DFT results

[r²SCAN] Pb3Sn3S2Te4 in P4mm: volume = 31.5 A^3/atom
[MS-B86bl] MnCo3Pd2Ni2 in P-4m2: net magnetic moment μ = 1.40 μ_B/atom
[HSE] elemental ruthenium (Ru), under uniaxial strain of -0.75% in the [11-20] direction: density of states within about 0.2 eV of the Fermi energy = 0.594 states/eV per atom, average band velocity magnitude at EF = 9.130 10⁵ m/s
[r²SCAN+rVV10] As4Se2S3 in C2/c, under uniaxial strain of -2.4% in the [100] direction: E_onset (α = 10 μm⁻¹) = 1.763 eV, optical reflectivity at a wavelength of 589 nm = 36.24 %, real refractive index (589 nm) = 3.778, real refractive index (193 nm) = 1.974, optical extinction coefficient at a wavelength of 193 nm = 1.806
[LDA (VWN)] C10H10I2N2Pd in C2/m: calculated lowest direct band-gap energy E_dir = 1.744 eV
[HSE] CsRbVF2Br4 in I-4m2: lattice parameter a = 7.742 angstrom, lattice constant c = 9.897 angstrom, calculated density = 3.510 g cm⁻³, mean NN distance = 2.530 angstrom
[GGA-PBEsol] LaMn12 in I4/mmm (remark: doubtful): density of states within about 0.4 eV of the Fermi energy = 1.374 states/eV per atom, spin polarization near the Fermi level = -3.85 %, largest local magnetic moment (spin contribution) = 1.259 μB
[DFT-LDA] SrPtF6 in Fm-3m, +4.5% (001) biaxial strain (remark: doubtful): directionally averaged hole effective mass (harmonic mean) = 7.569 mₑ